Simulation summary

compound	symmetry	case	method	result	experiment
rock-salt strontia	Fm-3m, No. 225	(001) in-plane biaxial strain of +0.8%	r2SCAN+D3(BJ)-ATM	total energy per atom referenced to zero strain 1.408 meV per atom; average in-plane normal stress (+ tensile, − compressive) 1.622 GPa	-
rutile SnO2	P42/mnm	-	mBJ	calculated band gap Eg 2.59 eV	band gap 3.5 eV (rutile)